Computed values

We ran r2SCAN + T-matrix and Boltzmann transport on the P_{Sb} defect in cubic GaSb (electrically neutral, 1x10^20 defects/cc) (remark: this method missed its lab check) and found that its lattice thermal conductivity at 300 K with defect scattering from the mass difference only is 28.2 W/m-K and its κL (300 K, defect IFC perturbation only) is 31.7 W/m-K. When the gas-phase ion-pair formation e⁻ + HNsBu2 → NsBu2⁺ (rearranged) + H⁻ + e⁻ (parent molecule: di-sec-butylamine) is calculated with ωB97M-V//ωB97X-D3(BJ) (remark: not checked against measurements), the thermochemical threshold at 0 K is 7.65 eV. When the Mgᵢ defect in ordered AlSb₀.₅As₀.₅ (P4̄m2) (chemically ordered alloy) is calculated with HSE06 (remark: a lower state may be missing; a further charge may be stable; this method missed its lab check), the most positive stable charge is 2 e and the lowest stable charge state is 0.00 e. We ran r2SCAN with HSE06 band edges on Fe on Si's site in zinc-blende GeSi (F-43m) (remark: this method missed its lab check on levels) and found that its zero-phonon line (ZPL) for hole capture at q = -1 is 0.68 eV, its relaxation energy E_rel (hole capture, initial charge -1) is 0.09 eV, its mean phonon energy of the q → q + 1 hole-capture transition with q = -1 is 28 meV, its Huang–Rhys factor (lower bound) for hole capture in the -1 charge state is 3.2, its classical barrier for nonradiative hole capture in charge state -1 is 0.99 eV and its emission FWHM at 300 K for hole capture in charge state -1 is 0.17 eV. We ran PBE0-D3(BJ) on the gas-phase reaction Cu(hfac)2(OMe2) → Cu(hfac)2 + Me2O (hfac: hexafluoroacetylacetonato) (remark: this method missed its lab check) and found that its reaction enthalpy for bond cleavage at 298 K is 48.2 kJ/mol and its ΔS_rxn at 298 K and 1 bar is 144 J/(mol K). We ran RPBE//rev-vdW-DF2 on COH(ads) → CO(ads) + H(ads) on Si-terminated IrSi(011) (axes b < a < c) and found that its activation energy from the adsorbed reactant is 0.81 eV. When the reaction imidazole → N2C3H3* + H* (by N-H scission) on a-HfO₂ with an OH site density of 6.7 sites/nm² (1.19 nm² supercell) is calculated with HSE06-D3(BJ)//r2SCAN+rVV10 (remark: r2SCAN+rVV10 missed its lab check on barriers; one patch of a glass that a learned potential made), the ETS − EIS, with the adsorbed state as initial state (IS) is 0.70 eV and the transition-state energy relative to the separated reactants is -0.87 eV. We ran r2SCAN on the N_{O}-Hᵢ associate in beta-Ga₂O₃ (C2/m) (charge 0, at a 3-fold site of O, Cs symmetry, local vibrational mode: the 3rd highest of 3, a bend or wag of H across its bond to N) and found that its proportion of the vibrational mode's kinetic energy localised on the hydrogen of the defect is 0.94 and its proportion of the vibrational mode's kinetic energy localised on the nitrogen of the defect is 0.05. When the ion-pair process e⁻ + InH(NH₃) → [InH]⁻ + [NH₃]⁺ + e⁻ (gas phase) is calculated with PBE0-D3(BJ)//ωB97X-D3(BJ) (remark: not checked against measurements), the thermochemical threshold at 0 K is 10.03 eV. We ran r2SCAN+rVV10//rev-vdW-DF2 on CH3CH(CH3)CH3 adsorbed on Ru(10-15) (remark: the same calculation in rev-vdW-DF2 missed its lab check on binding energies) and found that its Gibbs free energy change on adsorption (harmonic) at 200 °C and 10 Pa is 0.14 eV, its Gibbs free energy change on adsorption (harmonic) at 300 °C and 10 Pa is 0.38 eV and its Gibbs free energy change on adsorption (harmonic) at 400 °C and 10 Pa is 0.61 eV. We ran transition-state theory on HSE06-D3(BJ)//r2SCAN+rVV10 on the reaction OH* + BuNH2 → C4H10N* + H2O (BuNH2 = butylamine) on a-Al₂O₃ with an OH site density of 7.2 sites/nm² (lateral cell area 1.11 nm², under 10 Pa of gas) (remark: r2SCAN+rVV10 missed its lab check on sticking probabilities; one patch of a glass that a learned potential made; the slab has a lower form) and found that its log10 of the net rate per site in s⁻¹ at 150 °C, for this reaction in the absence of competing ones is -6.0, its log10 of the net rate per site in s⁻¹ at 250 °C, for this reaction in the absence of competing ones is -2.2, its log10 of the net rate per site in s⁻¹ at 350 °C, for this reaction in the absence of competing ones is -1.1 and its log10 of the net rate per site in s⁻¹ at 450 °C, for this reaction in the absence of competing ones is -1.1. We ran LAK on r2SCAN geometries on an O atom (bonded to 2 In, 1 Ga and 1 Zn; 2.84 Å from the defect) at an O vacancy holding one H (charge +1; as H on metal; the missing O was bonded to 2 In, 1 Ga and 1 Zn; nearest metals Zn at 2.1 Å, Ga at 2.2 Å, In at 2.6 Å, In at 2.7 Å and Ga at 3.3 Å) in amorphous InGaZnO4 of low density (4.75 g/cm³) (remark: such values missed their lab check; a learned potential made the glass) and found that its ¹⁷O QCC (C_Q) is 2.78 MHz. We ran r2SCAN on an In atom (bonded to 5 O; 3.36 Å from the defect) at interstitial H (charge +1; as a hydroxyl; nearest metals Zn at 2.3 Å, Zn at 2.6 Å, Zn at 2.7 Å, In at 2.8 Å and In at 2.8 Å) in amorphous mixed oxide of indium, gallium and zinc in the atomic proportions 4:2:3 (remark: such values missed their lab check, which had only other elements; a learned potential made the glass; the sign means little, as η is near 1) and found that its ¹¹⁵In NMR quadrupolar coupling parameter C_Q is 194 MHz and its quadrupole asymmetry parameter η is 0.93. When amorphous In-Si oxide (In:Si = 5:1) is calculated with HISS (remark: a learned potential made the glass; not checked against measurements; larger cells give narrower gaps), the calculated gap with band-tail states included is 3.33 eV. We ran r2SCAN on threefold-coordinated Si atom bonded to two Si and one O, close to the interface of HfO₂/SiO₂ on Si(001) (0.5 Å into the Si from interface 4, the lower (001) face of Si against SiO2, total charge 0, reaction: Si• + H2 → Si-H + H) (remark: one path at one site in one model; the released atom ends up bonded, not free; the same calculation in HSE06 missed its lab check) and found that its energy of the initial state with respect to the neutral dangling bond plus free H₂ is -0.18 eV, its saddle-point energy relative to the neutral dangling bond and H₂ at infinite separation is 0.84 eV and its reaction energy from isolated reactants to isolated products is 1.02 eV. When the aqueous cleavage of the Si-O bond of Si(OSiH3)F2-OSiH3 (a cluster model of SiO2) by NH2OH (by its O) (3 further explicit waters, etchant at 1 mol/L, associative path) is calculated with ωB97M-V/SMD//B3LYP-D4 (remark: this method missed its lab check), the activation free energy at 25 °C (largest rise from the reactants or any earlier minimum, on or off the pathway) is 50.8 kJ/mol, the base-10 logarithm of the per-bond Eyring rate in s⁻¹ at 25 °C and an etchant concentration of 1 mol L⁻¹ is 3.9 and the log10 k_Eyring (second order, per bond, k in L mol⁻¹ s⁻¹, dilute limit, 25 °C) is 4.1.